Simulation summary

Compound, Symmetry, Theory, Onset of direct absorption at 1 per μm [eV], Calculated onset above band gap [eV], Onset of direct absorption at 10 per μm [eV], Direct absorption at 589 nm [per μm], Efficiency of an ideal solar cell 0.5 μm thick by direct absorption [%]
C13H8Cu2N2O5, No. 15, r2SCAN+rVV10 shifted to the HSE06 gap, 3.78, 0.06, 4.33, 0.00, 0.3